Within rev-vdW-DF2, substitutional In on a top-layer N site of the TiN(100) surface (off-site relaxation of In) (remark: run without spin, though it may be magnetic) is found to have an In height above the topmost atoms of the clean surface of 1.82 Å, an off-centre displacement of the indium atom of 1.82 Å, a minimum In–Ti interatomic distance of 2.97 Å, a minimum In–N interatomic distance of 3.51 Å, a q_Bader(In) of -0.47 e and a maximum host-atom displacement of 0.14 Å.
a single In-for-Ni substitution in the top atomic plane of a ferromagnetic Ni(100) slab was studied in rev-vdW-DF2, where its In height above the topmost atoms of the clean surface equals 0.62 Å, its off-centre displacement of the indium atom equals 0.62 Å, its minimum In–Ni interatomic distance equals 2.59 Å, its q_Bader(In) equals 0.41 e, its magnetic moment change of the slab equals -1.8 μ_B and its maximum host-atom displacement equals 0.05 Å.